Simulation summary

formula	case	method	remark	adsorption energy of the reacted state relative to the gas-phase molecule (negative if exothermic) [eV]
SiF2 adsorbed on Si(100)-(2×1), with one H on each dimer atom	coverage 0.85 per nm², reacted: its Si on 2 Si, inserted into a surface bond, and in the surface 1 Si-Si bond opened	ωB97M-V//r²SCAN+rVV10	not checked against measurements; other products may be lower	-1.59
ZnEt2 adsorbed on hydroxylated bixbyite In2O3(111), with 3.4 bridging OH per nm²	coverage 0.56 per nm², reacted: split into ZnC2H5 (on O) and C2H5 (on O), 1 Zn-C bond opened	r²SCAN+rVV10	not checked against measurements; electrons probably enter the slab's conduction band, so it's sensitive to the cell and method; other products may be lower	-1.71
atomic F adsorbed on α-cristobalite SiO2(101) with 4.9 OCH3 per nm²	coverage 0.61 per nm², reacted: HF (with H from the surface, unbound)	r²SCAN+rVV10	not checked against measurements; other products may be lower	-2.22
SiHCl₃ on fluorinated wurtzite ZnO(101̄0) with 11.9 F/nm²	coverage 0.75 per nm², reacted: split into SiHCl2 (on O) and Cl (on Zn), 1 Si-Cl bond opened	rev-vdW-DF2//r²SCAN+rVV10	not checked against measurements; the surface is metastable, as it has a lower form; other products may be lower	-1.40
HF precursor or gas species adsorbed on hydroxylated anatase TiO₂(001), terminal OH site density 4.7/nm²	coverage 0.78 per nm², reacted: split into F (on Ti) and H (on O), 1 F-H bond opened	ωB97M-V//r²SCAN+rVV10	not checked against measurements; the real surface's reconstruction is left out; other products may be lower	-1.09
WF6 adsorbed on bare monoclinic HfO2(001)	coverage 0.95 per nm², reacted: split into WOF5 (with O from the surface, on Hf) and F (on Hf), 1 W-F bond opened	ωB97M-V//r²SCAN+rVV10	not checked against measurements; the surface is metastable, as it has a lower form; other products may be lower	-4.27
XeF₂ on O-capped TiN(111), one full O layer on the next layer's N sites	coverage 1.08 per nm², reacted: split into Xe (unbound) and 2 × F (on Ti), 2 Xe-F bonds opened	rev-vdW-DF2	not checked against measurements; an idealized termination; other products may be lower	-6.49
clean c-TaN(100) substrate, distorted, after CF₃ adsorption	coverage 0.65 per nm², reacted: split into CF2 (on Ta) and F (on Ta), 1 C-F bond opened	r²SCAN+rVV10	this method missed its lab check; the thin slab distorts; the surface is metastable, as it has a lower form; other products may be lower	-4.24
AlMe3 adsorbed on hydroxylated α-Al2O3(1-102), with 4.1 terminal OH and 4.1 bridging OH per nm²	coverage 0.82 per nm², reacted: split into AlC2H6 (on Al and O) and CH3 (on Al), 1 Al-C bond opened	rev-vdW-DF2//r²SCAN+rVV10	not checked against measurements; counts from the monomer, though the vapour can be largely dimers; other products may be lower	-1.98
acetic acid adsorbed on bare bixbyite Y2O3(111)	coverage 0.52 per nm², reacted: split into C2H3O2 (on Y) and H (on O), 1 O-H bond opened	ωB97M-V//r²SCAN+rVV10	other products may be lower	-3.64
CF₂ on Si₀.₅Ge₀.₅(100)-(2×1):Cl, one Cl on every dimer atom	coverage 0.82 per nm², reacted: its C on 1 Ge and 1 Si, inserted into a surface bond, and in the surface 1 Ge-Si bond opened	rev-vdW-DF2//r²SCAN+rVV10	not checked against measurements; one random arrangement of the alloy; other products may be lower	-1.94
XeF₂ on H-covered Ru(0001) (θ_H = 1 ML, fcc hollows)	coverage 0.99 per nm², reacted: split into Xe (unbound), F (on Ru) and HF (with H from the surface, unbound), 2 Xe-F bonds opened	r²SCAN+rVV10	not checked against measurements; other products may be lower	-4.10